First-principles data

[PBEsol ΔSCF on r²SCAN geometries] TiN(001)/a-HfO2/TiN(001) stack with 5.2 extra O atoms per nm², Hf atom (bonded to 7 O at 2.06 to 2.34 Å and 1 N at 2.75 Å; bonded to the added N; 3.4 Å into the amorphous HfO2 from the electrode's outer plane) at N on O's site (2.1 Å into the amorphous HfO2 from the electrode's outer plane) in a stack (remark: atoms' shifts narrowly missed their lab check; one small model of the interface; the stack has a lower, rebuilt form; the frozen core made Hf's shifts 21% too large in test molecules): Hf 4f binding energy shift with respect to the same atom without the defect = -0.06 eV, contribution of initial-state effects to the hafnium 4f XPS shift compared with the same atom without the defect = -0.07 eV, ΔEB^final(Hf 4f), screening term only, vs. the same atom without the defect = 0.01 eV
[HSE06 ΔSCF on r²SCAN geometries] monoclinic HfO2, S_O-V_O pair, charge 0, on the O site with 3 Hf at 2.04 to 2.14 Å, atom: Hf with 5 O at 2.03 to 2.32 Å and 1 S at 2.36 Å, 2.2 Å from the defect (remark: such values missed their lab check, which had only other elements; the frozen core may make Hf's shifts 10 to 20% too large): Hf 4f binding energy shift with respect to the pristine bulk = -1.09 eV
[HSE06 ΔSCF on r²SCAN geometries] HfZrO4 (space group Pc), Ge on Hf's site, polar orthorhombic phase, Hf and Zr in alternate (001) planes, charge 0, atom: Hf with 7 O at 2.01 to 2.30 Å, 3.7 Å from the defect (remark: such values missed their lab check, which had only other elements; the frozen core may make Hf's shifts 10 to 20% too large): Hf 4f binding energy shift with respect to the pristine bulk = -0.29 eV
[PBEsol ΔSCF on HSE06 geometries] monoclinic-phase (001) HfO2 on top of a-SiO2, Hf atom (bonded to 6 O at 2.00 to 2.67 Å and 1 H at 2.15 Å; bonded to the added H; 1.2 Å into the monoclinic HfO2 from the interface) at an O vacancy with added 2 H (charge +2; 0.1 Å into the monoclinic HfO2 from the interface) in a stack (remark: atoms' shifts narrowly missed their lab check; one small model of the interface; the frozen core made Hf's shifts 21% too large in test molecules): Hf 4f binding energy shift with respect to the average peak position within the monoclinic HfO2 without the defect = 1.13 eV, initial-state Hf 4f binding-energy shift with respect to the mean peak position inside the monoclinic HfO2 without the defect = 1.07 eV, final-state component of the Hf 4f CLS vs. the mean line in the interior of pristine m-HfO2 = 0.06 eV